First-principles data

LaPdSn [Pnma], (001) surface, 4.0 Å film | GGA-PBEsol | density of electronic states g(E) within roughly 0.2 eV on either side of the Fermi level 0.871 states/eV per atom
PtPdSi<sub>2</sub> [P2<sub>1</sub>/m, monoclinic], (0 1 0) surface, 3.6 Å thick film | LDA | density of electronic states g(E) within roughly 0.2 eV on either side of the Fermi level 0.655 states/eV per atom